Calculated properties

According to SevenNet-l3i5 (machine-learned potential), a 2D slab of ordered W0.5Mo0.5Te2 (-2% biaxial strain in its plane) has a minimum optical phonon frequency ω_min at the Γ point (imaginary modes negative) of 49.51 cm-1. At the r²SCAN level, ordered In0.6Al0.4As (Cm) shows an electron band mass of 0.07 m₀. At the PBEsol level, half-Heusler YPtSb (-1% biaxial strain in the (001) plane) shows a hole conductivity effective mass (directional harmonic mean) of 0.107 m₀, a strain-induced change in total energy of 2.814 meV/atom and a ⟨σ∥⟩ (tension positive) of -1.969 GPa. As measured, unstrained NaS (β, Li2O2 type, P63/mmc) has a = 4.494, c = 10.228 Å (X-ray diffraction) and a density of 2.05 g/cm³. At the r²SCAN level, beta-NaS (+3% biaxial strain in the (0001) plane) shows a cell length a of 4.576 angstrom, a unit-cell edge length c of 10.06 angstrom, a density of 2.004 g cm⁻³, an average distance from each atom to its closest neighbor of 2.541 angstrom, a shortest S–X distance (X in the first shell) of 2.151 angstrom and a longest S–neighbour distance in the first coordination sphere of 2.151 angstrom. According to PBEsol, In5Ga2NAs6 (R3m) has a formation energy per atom of -0.10 eV/atom. According to PET-OMat-S (machine-learned potential), AgCuAl2 (Imm2) has a volume of 15.2 Å3/atom. According to PBE0, CdSiNSb (P3m1) (at 1 GPa) has a calculated bandgap of 0.86 eV. According to PET-OMAD-S (machine-learned potential), AlB2 (P6/mmm) (+0.75% biaxial strain in the (10-10) plane) has a minimum optical phonon frequency ω_min at the Γ point (imaginary modes negative) of 279.1 cm-1.